Calculated properties

HfO₂ (amorphous, 6.7 surface F per nm²), surface Hf atom (bonded to 6 O, and to F of the adsorbate; 3.7 Å below the adsorbate-free surface's top heavy atom) beside intact adsorbed SiF4, coverage 0.84 per nm²
functional: HSE06 ΔSCF on r2SCAN+rVV10 geometries
remark: its lab check passed, but had no case like this; one small patch, and a learned potential made the glass; the surface is metastable, as it has a lower form; its calibration, in a metal, may not carry over; a bond of the surface opens; less sure for a transition metal in a compound
Hf 4f7/2 core-level binding energy (CLBE, from the surface's pre-adsorption vacuum level, aligned to one measured peak): 22.29 eV